DFT results

r2SCAN run on Aurivillius-phase strontium bismuth tantalate (space group Cmc2_1, #36), Pt-on-Ta substitution (remark: the spin is unsure) finished: on-site magnetic moment of Pt in the +1 charge state, integrated over the PAW sphere = 0.61 Bohr magnetons, on-site magnetic moment of Pt in the 0 charge state, integrated over the PAW sphere = 0.31 Bohr magnetons